Al8P5As2Sb (R3m) | DFT (r2SCAN) (remark: doubtful: it includes the strain energy of another functional's geometry) | formation energy: -0.62 eV per atom
NbMo2S3Se3 (P3m1) | TPSS (remark: doubtful: it includes the strain energy of another functional's geometry) | formation energy: -0.80 eV per atom